Calculated properties

| Crystal | System | Theory | Remark | Result |
|---|---|---|---|---|
| a free-standing (111) film of 5 cation layers cut from polar orthorhombic (Pca21) HfO2 | polar axis c, with 5 H2O taken up on each face per 45 Å² cell | one-shot HSE06 on r2SCAN+rVV10 orbitals and geometries | not checked against measurements; some molecules are loosely bound and turn easily; sensitive to the arrangement of H; the k-mesh can miss a band edge | electron affinity (from the bulk band edge, polarization's positive face) -0.35 eV; electron affinity (from the bulk band edge, polarization's negative face) 2.86 eV |
| freestanding (011)-oriented monoclinic ZrO₂ (P21/c) thin film with a thickness of 16 cation layers | clean surface | r2SCAN+rVV10 | not checked against measurements; the k-mesh can miss a band edge | electron affinity (from the bulk band edge, mean of both faces) 2.14 eV |